First-principles data

Crystal; Symmetry; System; Method; Computed band gap [eV]
W2Co3Ag3; Amm2, #38; at 7.5 GPa; MS1; 0.00